{"formula": "gas-phase ion-pair formation e⁻ + SiMe → Si⁺ + CH3⁻ + e⁻", "xc": "PBE0-D3(BJ)//ωB97X-D3(BJ)", "remark": "not checked against measurements", "thermochemical threshold at 0 K [eV]": 11.23}
{"formula": "gas-phase electron-impact dissociative ionization e + VO(OH)2 → V(OH)2⁺ + O + 2e", "xc": "CCSD(T)//ωB97X-D3(BJ)", "remark": "not checked against measurements; some of this molecule's thresholds have a large triples correction", "thermochemical threshold at 0 K [eV]": 13.92}
{"formula": "dissociative electron capture by Ir(CO) in the gas phase to form Ir⁻ and CO", "xc": "r2SCAN-D4//ωB97X-D3(BJ)", "remark": "not checked against measurements", "thermochemical threshold at 0 K [eV]": 1.55}
{"formula": "polar dissociation of an isolated TaCl2Br3 molecule to TaCl2Br2⁺ and Br⁻ by electron impact", "xc": "r2SCAN-D4//ωB97X-D3(BJ)", "remark": "not checked against measurements", "thermochemical threshold at 0 K [eV]": 6.61}
{"formula": "the gas-phase dissociative ionization e⁻ + SiH2(OSiH3) → SiH(OSiH3) + H⁺ + 2 e⁻", "xc": "CCSD(T)//ωB97X-D3(BJ)", "remark": "not checked against measurements", "thermochemical threshold at 0 K [eV]": 16.01}
{"formula": "ion-pair production in the gas phase (e + Sn(NH2)3 → Sn(NH2)2⁺ + NH2⁻ + e)", "xc": "CCSD(T)//ωB97X-D3(BJ)", "remark": "not checked against measurements", "thermochemical threshold at 0 K [eV]": 9.02}
{"formula": "the gas-phase dissociative electron attachment e⁻ + SnMe3(tBu) → SnMe2(tBu)⁻ + CH3", "xc": "PBE0-D3(BJ)//ωB97X-D3(BJ)", "remark": "not checked against measurements", "thermochemical threshold at 0 K [eV]": 1.30}
{"formula": "the gas-phase dissociative ionization e⁻ + CH3CF2 → CH3CF + F⁺ + 2 e⁻", "case": "parent molecule: 1,1-difluoroethyl radical", "xc": "ωB97M-V//ωB97X-D3(BJ)", "remark": "not checked against measurements", "thermochemical threshold at 0 K [eV]": 22.00}
{"formula": "reaction C2HF5(g) + e⁻ → CHF2CF2(g) + F⁻(g)", "case": "parent molecule: pentafluoroethane", "xc": "B2GP-PLYP-D3(BJ)//ωB97X-D3(BJ)", "remark": "not checked against measurements", "thermochemical threshold at 0 K [eV]": 1.91}
{"formula": "gas-phase dissociative ionization e⁻ + PH(iPr) → PH + iPr⁺ + 2 e⁻", "xc": "CCSD(T)//ωB97X-D3(BJ)", "remark": "not checked against measurements", "thermochemical threshold at 0 K [eV]": 10.05}
{"formula": "the gas-phase dissociative electron attachment e⁻ + Sn(allyl)Me3 → SnMe3 + allyl⁻", "xc": "ωB97M-V//ωB97X-D3(BJ)", "remark": "not checked against measurements", "thermochemical threshold at 0 K [eV]": 1.86}
{"formula": "gas-phase dissociative electron attachment e⁻ + AlCpCl2 → AlCpCl + Cl⁻", "xc": "r2SCAN-D4//ωB97X-D3(BJ)", "remark": "not checked against measurements", "thermochemical threshold at 0 K [eV]": 1.18}
{"formula": "gas-phase DEA channel SiCl2(OH2) + e⁻ → SiCl(OH2)⁻ (as loosely bound fragments) + Cl", "xc": "CCSD(T)//ωB97X-D3(BJ)", "remark": "not checked against measurements", "thermochemical threshold at 0 K [eV]": 3.19}
{"formula": "the gas-phase dissociative electron attachment e⁻ + HCl → Cl⁻ + H", "xc": "PBE0-D3(BJ)//ωB97X-D3(BJ)", "remark": "not checked against measurements", "thermochemical threshold at 0 K [eV]": 0.78}
{"formula": "reaction SbHBr2(g) + e⁻ → SbBr2(g) + H⁻(g)", "xc": "r2SCAN-D4//ωB97X-D3(BJ)", "remark": "not checked against measurements", "thermochemical threshold at 0 K [eV]": 1.80}
{"formula": "the gas-phase dissociative ionization e⁻ + IrI(CO)3 → Ir(CO)3⁺ + I + 2 e⁻", "xc": "PBE0-D3(BJ)//ωB97X-D3(BJ)", "remark": "not checked against measurements", "thermochemical threshold at 0 K [eV]": 10.76}
{"formula": "the gas-phase dissociative electron attachment e⁻ + AuMe(C2H4) → AuMe⁻ + C2H4", "xc": "CCSD(T)//ωB97X-D3(BJ)", "remark": "not checked against measurements", "thermochemical threshold at 0 K [eV]": 0.54}
{"formula": "reaction MoBr2(CO)(g) + e⁻ → MoBr(CO)(g) + Br⁻(g)", "xc": "r2SCAN-D4//ωB97X-D3(BJ)", "remark": "not checked against measurements", "thermochemical threshold at 0 K [eV]": -0.27}
{"formula": "reaction IrCl(PF3)(g) + e⁻ → Ir(PF3)(g) + Cl⁻(g)", "xc": "r2SCAN-D4//ωB97X-D3(BJ)", "remark": "not checked against measurements", "thermochemical threshold at 0 K [eV]": -0.07}
{"formula": "gas-phase dissociative electron attachment e⁻ + n-Si4H10 → SiH3SiHSiH2SiH3 + H⁻", "case": "parent molecule: tetrasilane", "xc": "PBE0-D3(BJ)//ωB97X-D3(BJ)", "remark": "not checked against measurements", "thermochemical threshold at 0 K [eV]": 2.87}
{"formula": "the gas-phase dissociative ionization e⁻ + AgCl(N2) → Ag(N2) + Cl⁺ + 2 e⁻", "xc": "r2SCAN-D4//ωB97X-D3(BJ)", "remark": "not checked against measurements; a ligand is only loosely held, with no true bond", "thermochemical threshold at 0 K [eV]": 16.88}
{"formula": "gas-phase ion-pair formation e⁻ + SiMe(OH)3 → SiMe(OH)2⁺ + OH⁻ + e⁻", "xc": "CCSD(T)//ωB97X-D3(BJ)", "remark": "not checked against measurements", "thermochemical threshold at 0 K [eV]": 10.41}
{"formula": "the gas-phase ion-pair formation e⁻ + GeCl3(NMe2) → GeCl3⁻ + NMe2⁺ + e⁻", "xc": "PBE0-D3(BJ)//ωB97X-D3(BJ)", "remark": "not checked against measurements; a ground state's spin is unsure; the ion is taken intact, though it has a lower isomer", "thermochemical threshold at 0 K [eV]": 7.85}
{"formula": "the gas-phase ion-pair formation e⁻ + ZnCl(OAc) → ZnCl⁻ + OAc⁺ (rearranged) + e⁻", "xc": "B2GP-PLYP-D3(BJ)//ωB97X-D3(BJ)", "remark": "not checked against measurements", "thermochemical threshold at 0 K [eV]": 9.84}